DFT results

h-BN, C replacing N next to C replacing B, experimental lattice parameters, q = +1, point group C_2v by DFT (r2SCAN) -> d_avg(C–N) for the defect C nearest to N (2 N neighbors) 1.372 Å, carbon–carbon bond distance in the defect centre 1.424 Å, net spin magnetic moment 1 Bohr magnetons